First-principles data

Ir(CH2CHCH)(CO)3(ads) → Ir(CO)3(ads) + CH2CHCH(ads) on Ir(100) | rev-vdW-DF2 | length of the breaking Ir-C bond in the transition state: 2.59 Å | imaginary frequency of the transition state (magnitude, rigid slab): 185 cm⁻¹ | net QTAIM charge on the adsorbate in the transition state: -0.42 e | ΔZPE‡ (forward): -0.01 eV